{"formula": "bare TiN(100)", "case": "HCOOH adsorbed, 1.16 nm² cell", "xc": "r²SCAN+rVV10", "minimum O(molecule)–Ti(surface) distance [Å]": 2.18, "minimum H(molecule)–N(surface) distance [Å]": 1.50, "relative lengthening of the molecule's most elongated O-H bond upon adsorption [%]": 12, "Bader net charge of the adsorbate [e]": -0.13}